First-principles data

When one He atom in amorphous SiO2 of ordinary density, built by bond switching (at one cell's bottleneck, in a ring of 7 Si and 7 O atoms, centred 2.42 Å from the nearest atom of the undisturbed glass, closest contact He to O 2.46 Å) is calculated with rev-vdW-DF2 on r2SCAN+rVV10 geometries (remark: the same calculation in r2SCAN+rVV10 missed its lab check on average over such films; the glass is a bond-switching model), the overall permeation barrier along the optimal minimum-energy path (MEP) through the glass, referenced to the isolated gas species is 0.12 eV and the overall diffusion barrier along the optimal minimum-energy path (MEP) through the glass, referenced to the lowest-energy site is 0.17 eV.

We ran PBE0-D3(BJ) on r2SCAN+rVV10 geometries on one Ne atom in porous organosilicate glass (SiCOH) with two methyl groups to three Si (modelled as Si27C18O45H54) (at one cell's bottleneck, centred 2.72 Å from the nearest atom of the undisturbed glass, closest contact Ne to H 2.74 Å) (remark: not checked against measurements; the glass is a bond-switching model; the top is approximate, as no saddle converged) and found that its overall permeation barrier along the optimal minimum-energy path (MEP) through the glass, referenced to the isolated gas species is -0.03 eV and its overall diffusion barrier along the optimal minimum-energy path (MEP) through the glass, referenced to the lowest-energy site is 0.02 eV.